DFT results

| Crystal | System | Functional | Remark | Work function [eV] |
|---|---|---|---|---|
| ScSbSeTe2 | two-dimensional (2D) nanosheet, 2L, parallel orientation, Te eclipsing Te | PBE+D3(BJ) | doubtful | 5.7 |
| carbon | two-dimensional (2D) nanosheet, bilayer, parallel stacking, C above a hollow site | DFT-LDA | doubtful | 4.5 |